formula & case & method & remark & relaxed depth of the retained Ar below the topmost host atom (negative if above) [Å] & distance from the Ar that stays to the nearest H atom (after relaxing) [Å] & number of original slab bonds still broken between the remaining atoms after relaxation & number of new slab bonds among the atoms that stay, after relaxing \\
\hline
β-Si3N4(0001) with 6.0 NH2/nm² and 6.0 NH/nm², then 2.7 HCl/nm² added & one impact of a neutral 50 eV Ar atom, incident along the normal, on a line that passes 1.67 Å from Cl 1.9 Å above the top and 1.51 Å from H 0.5 Å above the top, slab at 0 K & r2SCAN molecular dynamics & not checked against measurements; a longer run might end differently; one trajectory, not a mean & 2.8 & 2.28 & 5 & 5 \\